Computed values

An Ir atom occupying a C lattice site in Ta2AlC in P63/mmc, no. 194 was studied in r2SCAN meta-GGA, where its μ(Ir) equals 0 Bohr magnetons, its relaxation volume equals 24.7 Å3, its nearest Ir–Ta separation equals 2.32 Å and its nearest Ir–Al separation equals 2.89 Å.